First-principles data

[SCAN] Sc3Sb2Se in P-3m1, on the lattice of Y3Sb2Se: density of states within about 0.2 eV of the Fermi level = 0.478 states/eV per atom